Simulation summary

r2SCAN gives Ag10Te4SeS [C2] an electronic density of states near the Fermi level (within about 0.4 eV) of 0.380 states/eV per atom.

TM predicts that Mo3NbSe6Te2 [P3m1] has an electronic density of states near the Fermi level (within about 0.4 eV) of 0.285 states/eV per atom.

PBEsol predicts that Ti2NbCu6Al3 [P4/mmm] has an electronic density of states near the Fermi level (within about 0.4 eV) of 0.611 states/eV per atom, a spin polarisation in the vicinity of the Fermi level of 1.18 % and a largest single-site spin moment (m_max) of 0.444 μ_B.

rev-vdW-DF2 predicts that Sn2CdCu3O6 [P4mm] (remark: doubtful: a missing or small moment may come from starting with too little spin, or none) has an electronic density of states near the Fermi level (within about 0.4 eV) of 0.304 states/eV per atom.

rev-vdW-DF2 gives VMo3Se4Te4 [Pm] an electronic density of states near the Fermi level (within about 0.4 eV) of 0.404 states/eV per atom.

r2SCAN gives LuCrO4 [I41/amd] (spins ferromagnetic) an electronic density of states near the Fermi level (within about 0.4 eV) of 0.346 states/eV per atom, a spin polarisation in the vicinity of the Fermi level of 99.95 % and a largest single-site spin moment (m_max) of 1.032 μ_B.

PBEsol+SOC predicts that UPt2In [I4/mmm] (+2% biaxial strain in the (001) plane) has an electronic density of states near the Fermi level (within about 0.4 eV) of 1.528 states/eV per atom, a largest single-site spin moment (m_max) of 0.647 μ_B and a maximum absolute site-resolved orbital moment m_orb of 0.732 μ_B.

rev-vdW-DF2 gives MoCl4 [Cmmm] an electronic density of states near the Fermi level (within about 0.4 eV) of 0.588 states/eV per atom and a largest single-site spin moment (m_max) of 1.071 μ_B.

LDA gives Hf2ZrW3N6 [P-62m] an electronic density of states near the Fermi level (within about 0.4 eV) of 0.223 states/eV per atom.

r2SCAN predicts that Au4V [C2/m] (under +2.4% shear between [010] and [100]) has an electronic density of states near the Fermi level (within about 0.4 eV) of 0.451 states/eV per atom, a strain energy of 1.937 meV atom⁻¹ and a shearing stress of 1.523 GPa.

SOGGA11 gives Co2Fe13 [C2/m] an electronic density of states near the Fermi level (within about 0.4 eV) of 0.963 states/eV per atom, a spin polarisation in the vicinity of the Fermi level of 17.97 % and a largest single-site spin moment (m_max) of 2.463 μ_B.

r2SCAN gives InAl7N2Sb6 [Pmm2] (remark: doubtful: it relaxed to a cell whose proportions differ from the given one's by over 8%) an electronic density of states near the Fermi level (within about 0.4 eV) of 0.234 states/eV per atom.

PBEsol predicts that MnAlSb2O8 [Cmmm] has an electronic density of states near the Fermi level (within about 0.4 eV) of 0.185 states/eV per atom, a spin polarisation in the vicinity of the Fermi level of 70.18 % and a largest single-site spin moment (m_max) of 3.563 μ_B.

PBEsol gives La2RuGa10 [I4/mmm] an electronic density of states near the Fermi level (within about 0.4 eV) of 0.368 states/eV per atom.

r2SCAN+D3(BJ) predicts that Sn2TiTe6 [R-3] (ordered, space group R3, 33% unlike pairs) has an electronic density of states near the Fermi level (within about 0.4 eV) of 0.459 states/eV per atom and a ΔE relative to the R-3 ordered structure (67% unlike pairs) of -11.95 meV atom⁻¹.

r2SCAN predicts that PdFe3Ir3 [Cmcm] (P = 3 GPa) has an electronic density of states near the Fermi level (within about 0.4 eV) of 0.863 states/eV per atom and a largest single-site spin moment (m_max) of 3.147 μ_B.

r2SCAN gives Ti2RuNi2Si5 [I4mm] (I4mm order with 56% unlike pairs) an electronic density of states near the Fermi level (within about 0.4 eV) of 0.441 states/eV per atom and an energy per atom referenced to the P4/mmm atomic arrangement of 10.93 meV atom⁻¹.

WC predicts that Sn2InAuNi8 [P3m1] has an electronic density of states near the Fermi level (within about 0.4 eV) of 0.919 states/eV per atom.

PBEsol predicts that RuNb11 [Immm] ([010] axis strained uniaxially by -3%) has an electronic density of states near the Fermi level (within about 0.4 eV) of 1.067 states/eV per atom, a strain energy of 10.72 meV atom⁻¹ and a σ_uniaxial (tensile > 0) of -6.245 GPa.

PBEsol predicts that SnNi6Sc4Ge3 [Pm] (P = 3 GPa) has an electronic density of states near the Fermi level (within about 0.4 eV) of 0.637 states/eV per atom.

HSE06 predicts that Ni4PdIrGe4Si2 [I4mm] (under biaxial strain of +0.8% in the (100) plane) has an electronic density of states near the Fermi level (within about 0.4 eV) of 0.337 states/eV per atom, a strain energy of 1.367 meV atom⁻¹ and a mean in-plane stress (negative in compression) of 1.914 GPa.

TASK predicts that Pt4SiGe [Pmn2_1] has an electronic density of states near the Fermi level (within about 0.4 eV) of 0.169 states/eV per atom.

r2SCAN gives Sc6Ru3Au2 [Immm] an electronic density of states near the Fermi level (within about 0.4 eV) of 0.482 states/eV per atom.

r2SCAN+rVV10 gives Nb2Sn3S2Se8 [P3m1] an electronic density of states near the Fermi level (within about 0.4 eV) of 0.298 states/eV per atom.